a 5-atom Ti cluster on Al(111), unreacted with the surface
functional: r2SCAN+rVV10
remark: this method missed its lab check; a larger cell may hold a lower, longer shape; rests on an intact structure that is metastable against reacting with the surface; the program warned about an electronic state
energy of the heaped or upright form less the flat-lying form: 0.45 eV

4-atom magnesium nucleus on the surface of monolayer WSe2, unreacted with the surface
functional: r2SCAN+rVV10
remark: this method missed its lab check
energy of the heaped or upright form less the flat-lying form: -0.02 eV

Co_4 on NH-terminated TiN(111), NH filling every site of the next N layer, unreacted with the surface
functional: RPBE
remark: the same calculation in r2SCAN+rVV10 missed its lab check; an idealized termination
energy of the heaped or upright form less the flat-lying form: 0.55 eV

Ru ad-cluster of 6 atoms on Ru(0001), unreacted with the surface
functional: r2SCAN+rVV10
remark: this method missed its lab check
energy of the heaped or upright form less the flat-lying form: 1.64 eV

Sn cluster (n = 5) deposited on α-cristobalite SiO2(101) with 4.9 Q³ (single) silanols per nm², unreacted with the surface
functional: rev-vdW-DF2
remark: the same calculation in r2SCAN+rVV10 missed its lab check; the flat form isn't level
energy of the heaped or upright form less the flat-lying form: -0.42 eV

cluster of 6 In atoms on the bare monoclinic HfO2(-111) surface, unreacted with the surface
functional: HSE06+D3(BJ)//r2SCAN+rVV10
remark: the same calculation in r2SCAN+rVV10 missed its lab check; a larger cell may hold a lower, longer shape; the program warned about an electronic state; the flat form isn't level
energy of the heaped or upright form less the flat-lying form: 0.16 eV

Rh_6 on 2D hexagonal BN (monolayer), unreacted with the surface
functional: GGA-PBEsol
remark: the same calculation in r2SCAN+rVV10 missed its lab check
energy of the heaped or upright form less the flat-lying form: -2.47 eV

a 4-atom Cu cluster on Si(111), with one H on each top Si atom, unreacted with the surface
functional: GGA-PBEsol
remark: the same calculation in r2SCAN+rVV10 missed its lab check; rests on an intact structure that is metastable against reacting with the surface
energy of the heaped or upright form less the flat-lying form: 0.31 eV

a 3-atom Re cluster on bare α-Al2O3(0001), unreacted with the surface
functional: GGA-PBEsol
remark: the same calculation in r2SCAN+rVV10 missed its lab check
energy of the heaped or upright form less the flat-lying form: 0.14 eV

a 6-atom Cu cluster on β-Si3N4(10-10) with 4.5 NH2 and 4.5 NH per nm², unreacted with the surface
functional: rev-vdW-DF2
remark: the same calculation in r2SCAN+rVV10 missed its lab check; may include a change of the surface itself
energy of the heaped or upright form less the flat-lying form: -0.18 eV

Ru6 cluster on Cu(100), unreacted with the surface
functional: RPBE
remark: the same calculation in r2SCAN+rVV10 missed its lab check
energy of the heaped or upright form less the flat-lying form: 0.28 eV

a 2-atom Ag cluster on monolayer MoS2, unreacted with the surface
functional: r2SCAN+rVV10
remark: this method missed its lab check
energy of the heaped or upright form less the flat-lying form: 0.13 eV